First-principles data

Task: estimate the PBE0-D3(BJ)//ωB97X-D3(BJ) result for the gas-phase dissociation As(OMe) → As + OCH3 (remark: not checked against measurements).
Answer: bond dissociation energy D_0 2.63 eV

Task: estimate the PBE0-D3(BJ)//ωB97X-D3(BJ) result for the gas-phase dissociation GeMe3(OPh) → GeMe3 + OPh (remark: not checked against measurements).
Answer: bond dissociation energy D_0 3.22 eV

Q: What does ωB97M-V//ωB97X-D3(BJ) give for the gas-phase dissociation GeH3(NHtBu) → GeH2(NHtBu) + H (remark: not checked against measurements)?
A: The bond dissociation energy D_0 is 3.37 eV.

Task: estimate the PBE0-D3(BJ)//ωB97X-D3(BJ) result for the splitting of PtI(g) into atomic platinum and atomic iodine (remark: not checked against measurements; includes a large, rough spin-orbit shift; a ground state's spin is unsure).
Answer: bond dissociation energy D_0 2.58 eV

Task: estimate the B2GP-PLYP-D3(BJ)//ωB97X-D3(BJ) result for the gas-phase dissociation AlMe(NH2) → AlMe + NH2 (remark: not checked against measurements).
Answer: bond dissociation energy D_0 3.00 eV

Task: estimate the ωB97M-V//ωB97X-D3(BJ) result for the gas-phase dissociation TaEtCl3 → TaEtCl2 + Cl (remark: not checked against measurements; a ground state's spin is unsure).
Answer: bond dissociation energy D_0 4.69 eV

Q: What does CCSD(T)//ωB97X-D3(BJ) give for the vapor-phase elimination of atomic I from CF2ClI to give CF2Cl (remark: not checked against measurements)?
A: The bond dissociation energy D_0 is 2.05 eV.

Task: estimate the PBE0-D3(BJ)//ωB97X-D3(BJ) result for the gas-phase dissociation CuCp(thf) → CuCp + THF (thf: tetrahydrofuran) (remark: not checked against measurements).
Answer: bond dissociation energy D_0 1.08 eV

Task: estimate the PBE0-D3(BJ)//ωB97X-D3(BJ) result for the vapor-phase elimination of atomic Cl from HfCl(NH2)2 to give Hf(NH2)2 (remark: not checked against measurements; the spin-orbit correction may lower a closed shell slightly too much).
Answer: bond dissociation energy D_0 5.33 eV

Q: What does r2SCAN-D4//ωB97X-D3(BJ) give for the gas-phase dissociation Se(OEt)2 → Se(OEt) + OEt (remark: not checked against measurements; a structure keeps a stray imaginary mode)?
A: The bond dissociation energy D_0 is 2.22 eV.

Q: What does PBE0-D3(BJ)//ωB97X-D3(BJ) give for the vapor-phase elimination of atomic I from SiHCl2I to give SiHCl2 (remark: not checked against measurements)?
A: The bond dissociation energy D_0 is 3.11 eV.

Task: estimate the PBE0-D3(BJ)//ωB97X-D3(BJ) result for the gas-phase dissociation Mo(PhEt)(CO)2 → Mo(PhEt)(CO) + CO (PhEt: ethylbenzene) (remark: not checked against measurements).
Answer: bond dissociation energy D_0 2.24 eV

Task: estimate the PBE0-D3(BJ)//ωB97X-D3(BJ) result for the gas-phase dissociation MoCl3(NCMe)2 → MoCl2(NCMe)2 + Cl (NCMe: acetonitrile) (remark: not checked against measurements).
Answer: bond dissociation energy D_0 3.40 eV

Task: estimate the B2GP-PLYP-D3(BJ)//ωB97X-D3(BJ) result for the gas-phase dissociation tBuNHNH2 → NHtBu + NH2 (parent molecule: tert-butylhydrazine) (remark: not checked against measurements).
Answer: bond dissociation energy D_0 2.60 eV

Task: estimate the CCSD(T)//ωB97X-D3(BJ) result for the gas-phase dissociation Si(vinyl)3 → Si(vinyl)2 + C2H3 (remark: not checked against measurements).
Answer: bond dissociation energy D_0 2.94 eV

Task: estimate the CCSD(T)//ωB97X-D3(BJ) result for the gas-phase dissociation n-C4H10 → CH3CHCH2CH3 + H (parent molecule: butane) (remark: not checked against measurements).
Answer: bond dissociation energy D_0 4.17 eV

Q: What does B2GP-PLYP-D3(BJ)//ωB97X-D3(BJ) give for the gas-phase dissociation Ru(CO)2(PMe3) → Ru(CO)(PMe3) + CO (remark: not checked against measurements; a ground state's spin is unsure)?
A: The bond dissociation energy D_0 is 1.98 eV.

Q: What does CCSD(T)//ωB97X-D3(BJ) give for the splitting of NiI(g) into atomic nickel and atomic iodine (remark: not checked against measurements; includes a large, rough spin-orbit shift)?
A: The bond dissociation energy D_0 is 2.88 eV.

Task: estimate the PBE0-D3(BJ)//ωB97X-D3(BJ) result for the gas-phase dissociation SiF(OMe)2 → Si(OMe)2 + F (remark: not checked against measurements).
Answer: bond dissociation energy D_0 4.53 eV

Task: estimate the PBE0-D3(BJ)//ωB97X-D3(BJ) result for the reaction Rh(CO)(PH3)(g) → Rh(PH3)(g) + CO(g) (remark: not checked against measurements).
Answer: bond dissociation energy D_0 1.84 eV

Task: estimate the ωB97M-V//ωB97X-D3(BJ) result for the gas-phase dissociation InMe2(nBu) → InMe(nBu) + CH3 (remark: not checked against measurements).
Answer: bond dissociation energy D_0 2.76 eV

Q: What does CCSD(T)//ωB97X-D3(BJ) give for the gas-phase dissociation Mg(allyl) → Mg + allyl (remark: not checked against measurements)?
A: The bond dissociation energy D_0 is 0.58 eV.

Q: What does B2GP-PLYP-D3(BJ)//ωB97X-D3(BJ) give for the reaction Ir(PF3)4(g) → Ir(PF3)3(g) + PF3(g) (remark: not checked against measurements)?
A: The bond dissociation energy D_0 is 1.89 eV.

Task: estimate the r2SCAN-D4//ωB97X-D3(BJ) result for the gas-phase dissociation ZnEt(NHMe) → ZnEt + NHMe (remark: not checked against measurements).
Answer: bond dissociation energy D_0 2.96 eV

Q: What does ωB97M-V//ωB97X-D3(BJ) give for the gas-phase dissociation ZnEt(NEt2) → Zn(NEt2) + C2H5 (remark: not checked against measurements)?
A: The bond dissociation energy D_0 is 3.04 eV.

Q: What does r2SCAN-D4//ωB97X-D3(BJ) give for the gas-phase dissociation InCl2(OEt) → InCl2 + OEt (remark: not checked against measurements; a structure keeps a stray imaginary mode)?
A: The bond dissociation energy D_0 is 2.65 eV.

Task: estimate the r2SCAN-D4//ωB97X-D3(BJ) result for the gas-phase dissociation InBr3(PMe3) → InBr3 + PMe3 (remark: not checked against measurements).
Answer: bond dissociation energy D_0 1.48 eV

Task: estimate the B2GP-PLYP-D3(BJ)//ωB97X-D3(BJ) result for the reaction Co(SiH3)(CO)2(g) → Co(CO)2(g) + SiH3(g) (remark: not checked against measurements; the double hybrid and the other functionals disagree; a ground state's spin is unsure; spin-contaminated).
Answer: bond dissociation energy D_0 1.02 eV

Task: estimate the CCSD(T)//ωB97X-D3(BJ) result for the gas-phase dissociation CHClBr → CHBr + Cl (remark: not checked against measurements; a ground state's spin is unsure; spin-contaminated).
Answer: bond dissociation energy D_0 3.59 eV

Task: estimate the CCSD(T)//ωB97X-D3(BJ) result for the gas-phase dissociation Zr(NH2)2(NMe2) → Zr(NH2)(NMe2) + NH2 (remark: not checked against measurements; a ground state's spin is unsure).
Answer: bond dissociation energy D_0 4.51 eV

Task: estimate the ωB97M-V//ωB97X-D3(BJ) result for the gas-phase dissociation GeCl3(NHMe) → GeCl3 + NHMe (remark: not checked against measurements).
Answer: bond dissociation energy D_0 3.29 eV

Q: What does ωB97M-V//ωB97X-D3(BJ) give for the gas-phase dissociation Et2O → CH3CHOCH2CH3 + H (parent molecule: diethyl ether) (remark: not checked against measurements)?
A: The bond dissociation energy D_0 is 3.98 eV.